Formula, Case, Method, Remark, Result
SiH3N(CH3)2 adsorbed on the Ni/Si-terminated (111) surface of NiSi at an acetylacetonate precoverage of 1.9 nm⁻², "1.54 nm² cell, acac: acetylacetonate", r2SCAN+rVV10//rev-vdW-DF2, the same calculation in rev-vdW-DF2 missed its lab check on clean surfaces; an adsorbed state may be short-lived; it may split as it lands; the clean surface's cell may differ in width; it binds differently on the clean surface, shift in adsorption energy vs. the clean surface (positive if weaker) 0.85 eV
Mo(110) with no preadsorbed species, "band of the wag of CH2 bonded to two Mo and N (mixed with the rock of CH3 bonded to N; one mode per cell) at the reacting site after the step NMe2* → MeN=CH2* + H* (earlier: NMe2 is adsorbed alone), 1.1 nm² cell", PBEsol, not checked against measurements; the product may have lower forms, I_IR per cell (E ⊥ surface) 0.1 km/mol